Calculated properties

Formula & Space group & Theory & Result \\
\hline
Sr₂CaPt₂ & P4/mbm, #127 & r2SCAN & resistivity times mean free path along worst axis 84.0 ×10⁻¹⁶ Ω m² \\
BaLa₃Ru & Amm2, #38 & r2SCAN & resistivity times mean free path along worst axis 45.1 ×10⁻¹⁶ Ω m²; spin polarisation of current -18 % \\
LiLaMg₁₁ & C2/m, #12 & r2SCAN & resistivity times mean free path along worst axis 31.5 ×10⁻¹⁶ Ω m² \\
Mg₈Rh₂Ga & C2/m, #12 & r2SCAN & resistivity times mean free path along worst axis 24.1 ×10⁻¹⁶ Ω m² \\
SmRhSn & P6̄2m, #189 & r2SCAN & resistivity times mean free path along worst axis 24.4 ×10⁻¹⁶ Ω m² \\
shandite (Ni₃Pb₂S₂) & - & r2SCAN & resistivity times mean free path along worst axis 41.8 ×10⁻¹⁶ Ω m² \\
Pd₃Cu₄Au₂ & C2/m, #12 & r2SCAN & resistivity times mean free path along worst axis 16.2 ×10⁻¹⁶ Ω m² \\
Zr₃Fe₈Cu & R3m, #160 & r2SCAN & resistivity times mean free path along worst axis 22.6 ×10⁻¹⁶ Ω m²; spin polarisation of current 33 % \\
Ti₃Mo₃B₄ & Amm2, #38 & r2SCAN & resistivity times mean free path along worst axis 23.3 ×10⁻¹⁶ Ω m² \\
Eu3Pd4P4 & Pmmm & r2SCAN & resistivity times mean free path along worst axis 26.5 ×10⁻¹⁶ Ω m²; spin polarisation of current -25 % \\
MgZrSb & P4/nmm, #129 & r2SCAN & resistivity times mean free path along worst axis 411 ×10⁻¹⁶ Ω m² \\
HfMn₂Si₂ & I4/mmm, #139 & r2SCAN & resistivity times mean free path along worst axis 16.8 ×10⁻¹⁶ Ω m²; spin polarisation of current 46 % \\
Ni₄RhPt₅ & P4/mmm, #123 & r2SCAN & resistivity times mean free path along worst axis 9.29 ×10⁻¹⁶ Ω m²; spin polarisation of current 21 % \\
TiV₅W₄ & P4/mmm, #123 & r2SCAN & resistivity times mean free path along worst axis 16.8 ×10⁻¹⁶ Ω m²; spin polarisation of current 4 % \\
MnRh₆Sn & P4/mmm, #123 & r2SCAN & resistivity times mean free path along worst axis 14.6 ×10⁻¹⁶ Ω m² \\
LaPt & Pnma, #62 & r2SCAN & resistivity times mean free path along worst axis 25.0 ×10⁻¹⁶ Ω m² \\
ordered ZrTe₀.₅Se₀.₅ & P4mm, #99 & r2SCAN & resistivity times mean free path along worst axis 164 ×10⁻¹⁶ Ω m² \\
La₈NiIn₃ & P6₃mc, #186 & r2SCAN & resistivity times mean free path along worst axis 62.1 ×10⁻¹⁶ Ω m² \\
ZrCo2Zn & P4/mmm & r2SCAN & resistivity times mean free path along worst axis 97.4 ×10⁻¹⁶ Ω m² \\
Sc₃AlC₄ & Immm, #71 & r2SCAN & resistivity times mean free path along worst axis 27.0 ×10⁻¹⁶ Ω m² \\
Ac4Ir2Se & R-3m & r²SCAN+rVV10 & resistivity times mean free path along worst axis 315 ×10⁻¹⁶ Ω m² \\
TiMnRh₂ & P4/mmm, #123 & r2SCAN & resistivity times mean free path along worst axis 79.5 ×10⁻¹⁶ Ω m² \\
RhPt₃Zn₄ & P4/mmm, #123 & r2SCAN & resistivity times mean free path along worst axis 19.7 ×10⁻¹⁶ Ω m² \\
Hf4ZnC2As & P-6m2 & r2SCAN & resistivity times mean free path along worst axis 55.2 ×10⁻¹⁶ Ω m² \\